Calculated properties

Ba$_{20}$Ga$_{5}$Rh$_{7}$O$_{44}$ [Pm, no. 6] / r2SCAN meta-GGA / magnetic moment 0.16 μB/atom
FeVSe2 [P-4m2] / r²SCAN+rVV10 / magnetic moment 0.25 μB/atom
MnAu$_{5}$Sb [P4/mmm, no. 123] / r2SCAN meta-GGA / magnetic moment 0.00 μB/atom
SrGaUO$_{5}$ [C2/c, no. 15] / r²SCAN+U / magnetic moment 0.00 μB/atom
Ag$_{4}$CuCl$_{8}$ [C2/m, no. 12] / r²SCAN+rVV10 / magnetic moment 0.00 μB/atom
Co2Ir [Cm] / r2SCAN meta-GGA / magnetic moment 1.44 μB/atom
Hf$_{3}$Cu$_{4}$ [I4/mmm, no. 139] / r2SCAN meta-GGA / magnetic moment 0.04 μB/atom
RbLiU$_{2}$Se$_{5}$ [I4/mcm, no. 140] / r²SCAN+rVV10 / magnetic moment 0.44 μB/atom
CaVF$_{5}$ [C2/c, no. 15] / r²SCAN+U / magnetic moment 0.00 μB/atom
La6YSc [P4/mmm] / r2SCAN meta-GGA / magnetic moment 0.00 μB/atom
LiCo$_{5}$Al$_{6}$ [Cmmm, no. 65] / r2SCAN meta-GGA / magnetic moment 0.06 μB/atom
Ti$_{6}$Co$_{5}$Rh [Immm, no. 71] / r2SCAN meta-GGA / magnetic moment 0.44 μB/atom